First-principles data

## [Ru(C3H6NO2)(H2O)4]²⁺ in aqueous solution, octahedral, doublet, ligand bound by 1 amine N and 1 carboxyl O; ligand, in any protonation state: L-alaninate
B3LYP-D4/C-PCM with 12 explicit outer waters results
Ru–O(ligand carboxyl) bond distance (mean): 1.983 angstrom
mean length of the Ru–N bonds to the ligand's amine donors: 2.072 angstrom
mean bond length ⟨Ru–Ow⟩: 2.065 angstrom
number of H-bonds donated by the solute to the outer waters: 8
number of HOH···solute hydrogen bonds from the outer waters: 2